Task: estimate the HSE06 on r²SCAN geometries result for an In atom (neighbours O at 2.05, 2.09, 2.13, 2.16 and 2.27 Å; nearest metal Ga at 2.88 Å; 3.35 Å from the defect) at an O vacancy holding two H (charge +1; as two H on metals; the missing O was bonded to 2 Ga and 2 Zn; nearest metals Ga at 1.8 Å, Zn at 2.1 Å, Ga at 2.7 Å, Zn at 3.0 Å and Zn at 3.6 Å) in low-density non-crystalline InGaZnO4 (mass density 5.24 g/cm³) (remark: a learned potential made the glass; the structure isn't a minimum in HSE06; this form is never the stable one in HSE06).
Answer: net s spin on the atom (in its PAW sphere) -0.001 electrons, net p spin on the atom (in its PAW sphere) -0.002 electrons and net d spin on the atom (in its PAW sphere) 0.000 electrons

Task: estimate the HSE06 on r²SCAN geometries result for a Ga atom (neighbours O at 1.78, 1.80 and 1.81 Å; nearest metal In at 2.99 Å; 1.8 Å from the defect) at an O vacancy (charge +1; the missing O was bonded to 1 In and 2 Ga; nearest metals Ga at 1.8 Å, Ga at 1.8 Å, In at 2.3 Å, Zn at 3.1 Å and Ga at 3.4 Å) in amorphous In-Ga-Zn oxide (In:Ga:Zn = 1:1:2) (remark: a learned potential made the glass; this form is never the stable one in HSE06).
Answer: net s spin on the atom (in its PAW sphere) 0.024 electrons, net p spin on the atom (in its PAW sphere) 0.056 electrons and net d spin on the atom (in its PAW sphere) 0.017 electrons

Q: What does HSE06 on r²SCAN geometries give for an In atom (neighbours O at 2.06, 2.11, 2.14, 2.19, 2.23 and 2.49 Å; nearest metal Ga at 3.07 Å; 3.96 Å from the defect) at an O vacancy (charge +1; the missing O was bonded to 2 Ga; nearest metals Ga at 1.9 Å, Ga at 2.4 Å, Zn at 2.7 Å, Ga at 2.9 Å and Zn at 3.0 Å) in amorphous multicomponent oxide with In, Ga and Zn cations in a mole ratio of 1:4:1 (remark: a learned potential made the glass; this form is never the stable one in HSE06)?
A: The net s spin on the atom (in its PAW sphere) is 0.003 electrons, the net p spin on the atom (in its PAW sphere) is 0.000 electrons and the net d spin on the atom (in its PAW sphere) is 0.000 electrons.

Task: estimate the HSE06 on r²SCAN geometries result for a Ga atom (neighbours O at 1.85, 1.88, 1.89, 2.07 and 2.10 Å; nearest metal Ga at 3.08 Å; 4.73 Å from the defect) at an O vacancy (charge +1; the missing O was bonded to 1 In and 2 Ga; nearest metals Ga at 1.8 Å, Ga at 1.9 Å, In at 2.7 Å, Zn at 3.4 Å and In at 3.5 Å) in amorphous multicomponent oxide with In, Ga and Zn cations in a mole ratio of 1:3:2 (remark: a learned potential made the glass; this form is never the stable one in HSE06).
Answer: net s spin on the atom (in its PAW sphere) 0.003 electrons, net p spin on the atom (in its PAW sphere) 0.005 electrons and net d spin on the atom (in its PAW sphere) 0.002 electrons

Q: What does HSE06 on r²SCAN geometries give for an In atom (neighbours O at 2.04, 2.08, 2.13, 2.16 and 2.18 Å; nearest metal Zn at 3.01 Å; 4.5 Å from the defect) at interstitial H (charge 0; as H on metal; nearest metals Zn at 1.7 Å, Ga at 3.0 Å, Zn at 3.4 Å, In at 3.4 Å and In at 3.5 Å) in amorphous multicomponent oxide with In, Ga and Zn cations in a mole ratio of 2:1:2 (remark: a learned potential made the glass; the structure isn't a minimum in HSE06; this form is never the stable one in HSE06)?
A: The net s spin on the atom (in its PAW sphere) is -0.001 electrons, the net p spin on the atom (in its PAW sphere) is 0.000 electrons and the net d spin on the atom (in its PAW sphere) is 0.001 electrons.

Task: estimate the DFT (r2SCAN) result for an In atom (neighbours O at 2.12, 2.15, 2.19, 2.26 and 2.32 Å; nearest metal Zn at 3.04 Å; 2.18 Å from the defect) with the most spin in its sphere at an O vacancy (charge +1; the missing O was bonded to 2 In and 3 Zn; nearest metals Zn at 1.9 Å, In at 2.2 Å, Zn at 2.4 Å, Zn at 2.6 Å and In at 2.6 Å) in amorphous In-Zn oxide (In:Zn = 1:1) (remark: a learned potential made the glass; it may ionize in a larger cell; this form is never the stable one in HSE06).
Answer: net s spin on the atom (in its PAW sphere) 0.058 electrons, net p spin on the atom (in its PAW sphere) 0.048 electrons and net d spin on the atom (in its PAW sphere) 0.009 electrons

Q: What does HSE06 on r²SCAN geometries give for a Ga atom (neighbours O at 1.85, 1.87, 1.93 and 1.95 Å; H at 1.77 Å; nearest metal Ga at 3.02 Å; 1.77 Å from the defect) at interstitial H (charge 0; as H on metal; nearest metals Ga at 1.8 Å, Ga at 1.9 Å, Ga at 2.4 Å, Ga at 2.9 Å and Ga at 3.0 Å) in am-Ga2O3 (remark: a learned potential made the glass; the structure isn't a minimum in HSE06; this form is never the stable one in HSE06)?
A: The net s spin on the atom (in its PAW sphere) is 0.008 electrons, the net p spin on the atom (in its PAW sphere) is 0.026 electrons and the net d spin on the atom (in its PAW sphere) is 0.030 electrons.

Task: estimate the LAK on r²SCAN geometries result for a Ga atom (neighbours O at 1.85, 1.86, 1.91 and 1.96 Å; nearest metal Ga at 2.78 Å; 1.59 Å from the defect) at an O vacancy (charge +1; the missing O was bonded to 2 Ga and 1 Zn; nearest metals Ga at 1.6 Å, Ga at 1.7 Å, Zn at 2.2 Å, Ga at 2.9 Å and Ga at 3.2 Å) in amorphous ternary oxide containing gallium and zinc in a mole ratio of 5 to 1 (remark: a learned potential made the glass; this form is never the stable one in HSE06).
Answer: net s spin on the atom (in its PAW sphere) 0.043 electrons, net p spin on the atom (in its PAW sphere) 0.045 electrons and net d spin on the atom (in its PAW sphere) 0.012 electrons

Task: estimate the LAK on r²SCAN geometries result for an H atom (neighbours Zn at 1.75 Å (which has 4 O), Zn at 1.90 Å (4 O); nearest O at 2.20 and 2.38 Å) with the most spin in its sphere at interstitial H (charge 0; as H on metal; nearest metals Zn at 1.7 Å, Zn at 1.9 Å, In at 2.7 Å, Ga at 3.1 Å and In at 3.3 Å) in amorphous In-Ga-Zn oxide (In:Ga:Zn = 3:1:2) (remark: a learned potential made the glass; the structure isn't a minimum in HSE06; this form is never the stable one in HSE06).
Answer: net s spin on the atom (in its PAW sphere) 0.212 electrons

Task: estimate the DFT (r2SCAN) result for an O atom (neighbours Zn at 1.98 Å (which has 4 O), Ga at 2.00 Å (3 O), Zn at 2.06 Å (4 O), Zn at 2.31 Å (4 O); 4.35 Å from the defect) at an O vacancy holding one H (charge 0; as H on metal; the missing O was bonded to 1 Ga and 3 Zn; nearest metals Zn at 1.7 Å, Zn at 1.9 Å, Zn at 2.3 Å, Ga at 2.7 Å and Zn at 3.3 Å) in amorphous ternary oxide containing gallium and zinc in a mole ratio of 1 to 2 (remark: a learned potential made the glass; this form is never the stable one in HSE06).
Answer: net s spin on the atom (in its PAW sphere) 0.016 electrons and net p spin on the atom (in its PAW sphere) 0.089 electrons

Task: estimate the DFT (r2SCAN) result for an In atom (neighbours O at 2.07, 2.09, 2.10, 2.17 and 2.34 Å; nearest metal Ga at 3.26 Å; 5.02 Å from the defect) at an O vacancy (charge +1; the missing O was bonded to 1 In and 2 Ga; nearest metals Ga at 1.5 Å, Ga at 2.5 Å, In at 2.6 Å, In at 3.4 Å and Ga at 3.6 Å) in amorphous ternary oxide containing indium and gallium in a mole ratio of 1 to 5 (remark: a learned potential made the glass; this form is never the stable one in HSE06).
Answer: net s spin on the atom (in its PAW sphere) 0.004 electrons, net p spin on the atom (in its PAW sphere) 0.003 electrons and net d spin on the atom (in its PAW sphere) 0.001 electrons

Task: estimate the HSE06 on r²SCAN geometries result for a Zn atom (neighbours O at 1.94, 1.95 and 1.96 Å; H at 1.75 Å; nearest metal Ga at 2.88 Å; 1.75 Å from the defect) at interstitial H (charge 0; as H on metal; nearest metals Zn at 1.7 Å, Zn at 1.7 Å, Ga at 2.8 Å, Zn at 2.8 Å and Zn at 3.1 Å) in amorphous In-Ga-Zn oxide (In:Ga:Zn = 1:3:6) (remark: a learned potential made the glass; the structure isn't a minimum in HSE06; this form is never the stable one in HSE06).
Answer: net s spin on the atom (in its PAW sphere) -0.005 electrons, net p spin on the atom (in its PAW sphere) 0.018 electrons and net d spin on the atom (in its PAW sphere) 0.041 electrons

Task: estimate the LAK on r²SCAN geometries result for an O atom (neighbours In at 2.16 Å (which has 5 O), In at 2.17 Å (4 O), In at 2.20 Å (5 O), In at 2.28 Å (6 O); 2.92 Å from the defect) at an O vacancy (charge +1; the missing O was bonded to 3 In; nearest metals In at 2.0 Å, In at 2.2 Å, In at 2.3 Å, In at 3.1 Å and In at 3.6 Å) in amorphous In-Ga-Zn oxide (In:Ga:Zn = 10:1:1) (remark: a learned potential made the glass; it may ionize in a larger cell; this form is never the stable one in HSE06).
Answer: net s spin on the atom (in its PAW sphere) 0.007 electrons and net p spin on the atom (in its PAW sphere) 0.048 electrons

Q: What does DFT (r2SCAN) give for an In atom (neighbours O at 2.02, 2.10, 2.10 and 2.16 Å; nearest metal In at 3.34 Å; 4.11 Å from the defect) at an O vacancy (charge +1; the missing O was bonded to 3 In and 1 Ga; nearest metals In at 1.6 Å, Ga at 2.0 Å, In at 2.5 Å, In at 2.7 Å and Zn at 3.3 Å) in amorphous multicomponent oxide with In, Ga and Zn cations in a mole ratio of 3:2:1 (remark: a learned potential made the glass; it may ionize in a larger cell; this form is never the stable one in HSE06)?
A: The net s spin on the atom (in its PAW sphere) is 0.016 electrons, the net p spin on the atom (in its PAW sphere) is 0.002 electrons and the net d spin on the atom (in its PAW sphere) is 0.000 electrons.

Task: estimate the HSE06 on r²SCAN geometries result for an In atom (neighbours O at 2.02, 2.05, 2.17, 2.28 and 2.49 Å; nearest metal Ga at 3.18 Å; 1.97 Å from the defect) at an O vacancy (charge +1; the missing O was bonded to 3 In; nearest metals In at 2.0 Å, In at 2.1 Å, In at 2.5 Å, Ga at 3.4 Å and In at 3.4 Å) in amorphous ternary oxide containing indium and gallium in a mole ratio of 1 to 1 (remark: a learned potential made the glass; this form is never the stable one in HSE06).
Answer: net s spin on the atom (in its PAW sphere) 0.020 electrons, net p spin on the atom (in its PAW sphere) 0.024 electrons and net d spin on the atom (in its PAW sphere) 0.013 electrons

Task: estimate the DFT (r2SCAN) result for a Ga atom (neighbours O at 1.82, 1.85, 1.86 and 1.93 Å; nearest metal Ga at 2.83 Å; 4.56 Å from the defect) at an O vacancy (charge +1; the missing O was bonded to 2 Ga and 1 Zn; nearest metals Ga at 1.8 Å, Zn at 2.1 Å, Ga at 2.6 Å, Zn at 3.2 Å and Ga at 3.5 Å) in amorphous ternary oxide containing gallium and zinc in a mole ratio of 1 to 1 (remark: a learned potential made the glass; this form is never the stable one in HSE06).
Answer: net s spin on the atom (in its PAW sphere) 0.005 electrons, net p spin on the atom (in its PAW sphere) 0.005 electrons and net d spin on the atom (in its PAW sphere) 0.001 electrons